Simulation summary

Q: What does optB88-vdW give for AgCs₄O₂RbSe [P4/mmm]?
A: The computed lowest direct band-gap energy E_dir is 1.145 eV.